DFT results

- MgPtO₃ [R3c]: DFT (r2SCAN) enthalpy of formation -1.57 eV per atom
- ZrGa₂ [Fd-3m]: DFT-PBE enthalpy of formation -0.48 eV per atom
- MgGa₂Ge₂O₈ [P2₁/c]: DFT (r2SCAN) enthalpy of formation -2.08 eV per atom
- LiAl₃ [P6₃/mmc]: DFT-PBEsol enthalpy of formation -0.06 eV per atom
- BiSnTe [P4/nmm]: r2SCAN+rVV10 enthalpy of formation -0.12 eV per atom
- CsLi₂BAs₂ [I4/mmm]: r2SCAN+rVV10 enthalpy of formation -0.52 eV per atom
- NaCuZrSe₃ [Pnma]: hybrid DFT (HSE06) enthalpy of formation -1.24 eV per atom
- Li₃MgSi₂ [R3m]: DFT (r2SCAN) enthalpy of formation -0.20 eV per atom
- Cd₃SnSe₅ [C222]: r2SCAN+rVV10 enthalpy of formation -0.61 eV per atom
- Ra₃Mg₂Hg [P-3m1]: DFT (r2SCAN) enthalpy of formation -0.14 eV per atom
- Ga₂SnO₄ [Ama2]: DFT (r2SCAN) enthalpy of formation -1.82 eV per atom
- PbTiTeO₆ [P312]: DFT (r2SCAN) enthalpy of formation -1.93 eV per atom
- FeCoP₅S [C2/m]: DFT (r2SCAN) enthalpy of formation -0.43 eV per atom
- LuI2Br [C2]: r2SCAN+rVV10 enthalpy of formation -1.71 eV per atom
- Ni₅CuGaTe₂ [I4mm]: DFT (r2SCAN) enthalpy of formation -0.20 eV per atom
- ThSn₂ [Cmcm]: DFT (r2SCAN) enthalpy of formation -0.58 eV per atom
- BaTlPbH [P3m1]: hybrid DFT (HSE06) enthalpy of formation -0.36 eV per atom
- Pd5Al3 [Pbam]: DFT (r2SCAN) enthalpy of formation -0.85 eV per atom
- ThRhP [I4₁md]: DFT (r2SCAN) enthalpy of formation -1.44 eV per atom
- YSiB [P6₃/mmc]: DFT (r2SCAN) enthalpy of formation -0.70 eV per atom
- ordered SnBr₀.₅Cl₁.₅ [P2₁/m]: r2SCAN+rVV10 enthalpy of formation -1.12 eV per atom
- NaOH [Pbcm]: hybrid DFT (HSE06) enthalpy of formation -1.35 eV per atom [measured: NaOH (α, Cmcm): formation enthalpy = -426.6 kJ/mol (298 K)]
- Ca3In2N4 [C2/c]: DFT (r2SCAN) enthalpy of formation -0.63 eV per atom
- Ca2Zn2Br [P63/mmc]: r2SCAN+rVV10 enthalpy of formation -0.86 eV per atom